Calculated properties

When an In atom (bonded to 5 O at 2.08 to 2.22 Å) in low-density amorphous InGaZnO4 (4.75 g/cm³) (defect-free, melt-quenched sample 4) is calculated with DFT-r2SCAN (remark: such values missed their lab check, which had only other elements; a learned potential made the glass), the quadrupole coupling constant C_Q of ¹¹⁵In is -268 MHz and the quadrupolar asymmetry parameter ηQ is 0.41.